{"compound": "bare non-crystalline InGaZnO₄", "system": "surface Zn atom (bonded to 3 O, and to Cl of the adsorbate; 1.7 Å below the adsorbate-free surface's top heavy atom) beside intact adsorbed GaCl3, at a coverage of 0.86/nm²", "method": "HSE06 ΔSCF on r²SCAN+rVV10 geometries", "remark": "its lab check passed, but had no case like this; one small patch, and a learned potential made the glass; partly dissociated, with a bond stretched by over 18%; its calibration, in a metal, may not carry over", "Zn 2p3/2 binding energy (referenced to the vacuum level of the adsorbate-free surface, calibrated to one measured line) [eV]": 1027.70}
{"compound": "(0001) face of wurtzite-structure ZnO after hydroxylation, carrying 5.6 OH bridges per nm²", "system": "surface Zn atom (bonded to 5 O; 1.2 Å below the adsorbate-free surface's top heavy atom; one of 2 alike) beside reacted EtSH (split into C2H5S (on Zn) and H (on O)), at a coverage of 0.92/nm²", "method": "HSE06 ΔSCF on r²SCAN+rVV10 geometries", "remark": "its lab check passed, but had no case like this; the slab has an unscreened polarization field; the slab's own field lowers the top's lines by roughly 0.2 eV against the substrate's; its calibration, in a metal, may not carry over; other products may be lower", "Zn 2p3/2 binding energy (referenced to the vacuum level of the adsorbate-free surface, calibrated to one measured line) [eV]": 1024.30}